DFT results

formula & space group & system & functional & remark & result \\
\hline
Zr5Fe4Rh & P4/mmm & (101) surface, 6.2 Å film & PBEsol+DMFT & - & maximum dynamically screened moment of a d shell in the paramagnetic state 2.060 μB; largest unscreened (instantaneous) d-shell local moment 2.444 μB \\
Al1 Mn1 & No. 221 & Sn_Mn center, substitution level 1/16 & PBEsol+DMFT & - & maximum dynamically screened moment of a d shell in the paramagnetic state 2.784 μB; largest unscreened (instantaneous) d-shell local moment 3.103 μB \\
Mn2FeAl & P4mm & Ni substituting for Mn (next to 4 Al and 8 Mn), 1 in 16 & PBEsol+DMFT & - & maximum dynamically screened moment of a d shell in the paramagnetic state 3.069 μB; largest unscreened (instantaneous) d-shell local moment 3.380 μB \\
Cr1 S3 Sc1 & No. 148 & Ca_Sc center, substitution level 1/6 & PBEsol+DMFT & - & maximum dynamically screened moment of a d shell in the paramagnetic state 3.057 μB; largest unscreened (instantaneous) d-shell local moment 3.281 μB \\
In31 V1 & No. 139 & - & PBEsol+DMFT & - & maximum dynamically screened moment of a d shell in the paramagnetic state 3.456 μB; largest unscreened (instantaneous) d-shell local moment 3.618 μB \\
Au2 La1 Ni1 & No. 63 & (001) surface, 15.0 Å slab & PBEsol+DMFT & - & maximum dynamically screened moment of a d shell in the paramagnetic state 0.144 μB; largest unscreened (instantaneous) d-shell local moment 0.993 μB; QP mass enhancement 1.258 \\
O8 V3 W1 & No. 71 & - & PBEsol+DMFT & - & maximum dynamically screened moment of a d shell in the paramagnetic state 1.917 μB; largest unscreened (instantaneous) d-shell local moment 2.216 μB \\
Ga2 In1 Pd8 & No. 71 & (001) surface, 12.1 Å slab & PBEsol+DMFT & - & maximum dynamically screened moment of a d shell in the paramagnetic state 0.015 μB; largest unscreened (instantaneous) d-shell local moment 0.692 μB \\
C1 La4 Ni3 O7 & No. 67 & short dopant–dopant distance & PBEsol+DMFT & - & maximum dynamically screened moment of a d shell in the paramagnetic state 0.655 μB; largest unscreened (instantaneous) d-shell local moment 1.126 μB \\
Ga4 Mn1 & No. 166 & Cu_Ga center, substitution level 1/24 & PBEsol+DMFT & - & maximum dynamically screened moment of a d shell in the paramagnetic state 0.548 μB; largest unscreened (instantaneous) d-shell local moment 1.970 μB \\
In1 Ru1 Sc1 & No. 107 & - & PBEsol+DMFT & - & maximum dynamically screened moment of a d shell in the paramagnetic state 0.058 μB; largest unscreened (instantaneous) d-shell local moment 1.472 μB \\
half-Heusler TiPtGe & F-43m & Mo substituting for Ge, 1 in 8 & PBEsol+DMFT & - & maximum dynamically screened moment of a d shell in the paramagnetic state 1.097 μB; largest unscreened (instantaneous) d-shell local moment 2.073 μB \\
LaMnRuP2 & I-4m2 & (100) surface, 4.0 Å film & PBEsol+DMFT & - & maximum dynamically screened moment of a d shell in the paramagnetic state 2.420 μB; largest unscreened (instantaneous) d-shell local moment 2.842 μB \\
Heusler NbCo2Al & Fm-3m & Ir substituting for Co, 1 in 16 & PBEsol+DMFT & - & maximum dynamically screened moment of a d shell in the paramagnetic state 0.658 μB; largest unscreened (instantaneous) d-shell local moment 1.710 μB \\
NbRuNiAl & I-4m2 & - & PBEsol+DMFT & - & maximum dynamically screened moment of a d shell in the paramagnetic state 0.112 μB; largest unscreened (instantaneous) d-shell local moment 1.701 μB \\
VO2 & P-1 & - & PBEsol+DMFT & - & maximum dynamically screened moment of a d shell in the paramagnetic state 1.894 μB; largest unscreened (instantaneous) d-shell local moment 2.149 μB \\
MgCu5O8 & I-4m2 & Ag substituting for Cu (4-fold site), 1 in 10 & PBEsol+DMFT & not the ground state & maximum dynamically screened moment of a d shell in the paramagnetic state 0.584 μB; largest unscreened (instantaneous) d-shell local moment 1.054 μB \\
Ba2 O6 Ru1 Ta1 & No. 225 & - & PBEsol+DMFT & - & maximum dynamically screened moment of a d shell in the paramagnetic state 0.878 μB; largest unscreened (instantaneous) d-shell local moment 1.375 μB \\
K2H2MnOF5 & P21/m & - & PBEsol+DMFT & not the ground state & maximum dynamically screened moment of a d shell in the paramagnetic state 3.918 μB; largest unscreened (instantaneous) d-shell local moment 3.967 μB \\
Co3 Hf1 Zr2 & No. 164 & (10-10) surface, 7.7 Å slab & PBEsol+DMFT & - & maximum dynamically screened moment of a d shell in the paramagnetic state 0.406 μB; largest unscreened (instantaneous) d-shell local moment 1.483 μB; QP mass enhancement 1.324 \\
Co1 Cu3 & No. 187 & (11-20) surface, 5.0 Å slab & PBEsol+DMFT & - & maximum dynamically screened moment of a d shell in the paramagnetic state 1.542 μB; largest unscreened (instantaneous) d-shell local moment 1.823 μB; QP mass enhancement 4.727 \\
rocksalt TiN & - & - & PBEsol+DMFT & - & maximum dynamically screened moment of a d shell in the paramagnetic state 0.092 μB; largest unscreened (instantaneous) d-shell local moment 1.427 μB; QP mass enhancement 1.185 \\
Mn1 Sn2 Y6 & No. 189 & (10-10) surface, 7.0 Å slab & PBEsol+DMFT & - & maximum dynamically screened moment of a d shell in the paramagnetic state 2.430 μB; largest unscreened (instantaneous) d-shell local moment 3.055 μB; QP mass enhancement 1.998 \\
C3 Hf2 V1 & No. 164 & - & PBEsol+DMFT & - & maximum dynamically screened moment of a d shell in the paramagnetic state 0.214 μB; largest unscreened (instantaneous) d-shell local moment 1.740 μB \\